Simulation summary

Compound & Symmetry & System & Functional & Remark & Result \\
\hline
bare α-Al2O3(0001) & - & O atom (bonded to N, and to Al of the surface) of intact adsorbed N2O, coverage 0.73 per nm² & r²SCAN ΔSCF on r²SCAN+rVV10 geometries & - & initial-state part of the O 1s shift (relative to the substrate's own line) 5.49 eV \\
the aqueous cleavage of the Ga-As bond of Ga(OH)2(H2O)-AsH2 (a cluster model of GaAs) by OH⁻ & - & 3 further explicit waters, etchant at 1 mol/L, hydrolysis & LC-ωPBE-D3(BJ)/SMD//B3LYP-D4 & this method missed its lab check; the change with temperature is unreliable; the metal has fewer neighbors than in many solids, so may react far more easily than its film; the metal may hold too few waters; ωB97M-V's barriers on metals are below measured ones & log10 of the Eyring rate per bond in s⁻¹ (80 °C, 1 mol/L of etchant) 0.2 \\
reaction Mo((CH3)3CN)(NH3)* → Mo((CH3)3CN)(NH2)* + H* on Mo/N-terminated β-Mo2N(001) & - & - & optB88-vdW//rev-vdW-DF2 & this method puts whole depositions too far uphill; the program warned about an electronic state & reaction energy (each species adsorbed separately) -1.39 eV \\
clean copper (111) surface & - & H2O adsorbed on a full inhibitor layer of pivalic acid (bound by tBuCOOH → C5H9O2* + ½ H2; 3.4 per nm²), 1.48 nm² cell & optB88-vdW//r²SCAN+rVV10 & r2SCAN+rVV10 missed its lab check on layers' densities and losses & molecular adsorption energy (negative if bound) -1.04 eV \\
gas-phase reaction AlMe3(OH2) → AlMe3 + H2O & - & - & CCSD(T)//PBE0-D3(BJ) & - & bond dissociation enthalpy at 298 K 65.3 kJ/mol \\
amorphous InGaO_x (In/Ga = 1/2) & - & H atom (neighbours Ga at 1.63 Å (which has 3 O), In at 2.06 Å (5 O); nearest O at 2.64 and 2.65 Å) at an O vacancy holding one H (charge 0; as H on metal; the missing O was bonded to 2 In and 1 Ga; nearest metals Ga at 1.8 Å, In at 2.2 Å, In at 2.3 Å, Ga at 3.0 Å and Ga at 3.4 Å) & HSE06 on r²SCAN geometries & a learned potential made the glass; this form is never the stable one in HSE06 & net s spin on the atom (in its PAW sphere) 0.013 electrons \\
amorphous oxide with a metal composition of In:Ga:Zn = 1:3:6 & - & O atom (bonded to 1 In, 1 Ga and 2 Zn; to 1 In, 1 Ga and 1 Zn without the defect; 2.70 Å from the defect) at an O vacancy holding two H (charge 0; as two H on metals; the missing O was bonded to 1 In, 1 Ga and 2 Zn; nearest metals Ga at 1.8 Å, Zn at 1.8 Å, Zn at 2.5 Å, In at 2.9 Å and Zn at 3.5 Å) & LAK on r²SCAN geometries & such values missed their lab check; a learned potential made the glass; includes a lasting rearrangement of the glass & quadrupole coupling C_Q of ¹⁷O 3.58 MHz \\
the aqueous half-reaction [MnF3(H2O)3] + e⁻ ⇌ [MnF3(H2O)3]⁻ & - & - & r²SCAN-D4/SMD//B3LYP-D4 with 12 explicit outer waters & the method's mean absolute error on like measurements is 0.30 V & standard reduction potential vs SHE 0.20 V \\
niobium monoarsenide & I4₁md & isolated [110] nanowire with a diameter of 0.8 nm, made, 14 atoms per repeat, as Nb7As7, 300 K, current along the wire & PBEsol on rescaled r²SCAN geometries & not checked against measurements; partly reconstructed from the ideal cut & ballistic conductance (Fermi level shifted by -0.2 eV) 2.66 G₀; ballistic conductance (Fermi level shifted by -0.1 eV) 2.73 G₀; ballistic conductance (Fermi level shifted by +0.1 eV) 2.75 G₀; ballistic conductance (Fermi level shifted by +0.2 eV) 2.88 G₀ \\
(112̄0) slab in vacuum with 10 cation layers cleaved from bulk wurtzite AlN (space group P6_3mc) & - & with 1 HCl taken up on each face per 27 Å² cell & one-shot HSE06 on r²SCAN+rVV10 orbitals and geometries & this method missed its lab check; sensitive to the arrangement of H; the k-mesh can miss a band edge & ionisation energy (from the bulk band edge, mean of both faces) 8.27 eV \\
a vacancy of Ir in amorphous Ir45Ta55 & - & mean over sites & PBEsol on r²SCAN geometries & not checked against measurements; a learned potential made the glass; only 2 sites gave a value; sites were chosen for an easy hop of the host's atom & barrier for a neighbouring Ir atom to hop in 1.14 eV \\
zinc-blende indium monoantimonide & - & point defect Mgᵢ & DD-RSH-CAM & a lower state may be missing; this method missed its lab check & highest stable charge 2 e; lowest stable charge 0.00 e \\
a single Cu adatom on two layers of pseudomorphic Rh on Ru(0001) & - & - & RPBE & the same calculation in r2SCAN+rVV10 missed its lab check on metal adatoms; the program warned about an electronic state; the added element's arrangement is assumed & adsorption energy from the free atom (negative if bound) -2.629 eV \\
silanol-terminated SiO₂(101) in the α-cristobalite structure, αOH = 4.9 OH/nm² (single silanols only) & - & reaction O-H* + Mo(NMe2)4 → O-Mo(NMe2)3* + HNMe2 (first ligand exchange), 1.63 nm² cell & ωB97M-V//r²SCAN+rVV10 & not checked against measurements; a structure isn't fully relaxed & reaction energy (from the separated reactants to the separated products) -0.65 eV \\
the aqueous cleavage of the Ge-O bond of GeCl3-OGeH3 (a cluster model of GeO2) by F⁻ & - & 3 further explicit waters, etchant at 1 mol/L, associative path & ωB97M-V/SMD//B3LYP-D4 & this method missed its lab check; rough, as its top isn't a saddle & Gibbs energy barrier at 25 °C (largest rise from the reactants or any minimum reached first) 41.5 kJ/mol; log10 of the Eyring rate per bond in s⁻¹ (25 °C, 1 mol/L of etchant) 5.5 \\
beta-trisilicon tetranitride & - & Vac(N)-Mg(Si) complex, charge -2, spin 1/2, on the N site with 3 Si at a mean 1.73 Å, about Cs symmetry, nucleus: N with 2 Si at 1.66 Å and 1 Mg at 2.00 Å, 3.05 Å from the atom with the most spin & DD-PBE0 on HSE06 geometries & - & isotropic ¹⁴N hyperfine coupling a 6.81 MHz; axial ¹⁴N hyperfine coupling b (A∥ = a + 2b) 0.74 MHz; net spin on the atom (in its Voronoi cell) 0.018 electrons \\